Calculations on silver replacing zirconium (Ag_Zr) in ordered Hf0.5Zr0.5O2 [P21] (alloy with ordered site occupancies) with DD-RSH-CAM yield a minimum Ag–O interatomic distance in charge state -3 of 2.21 angstrom and a magnitude of the Ag displacement from its lattice site for defect charge -3 of 0.10 angstrom.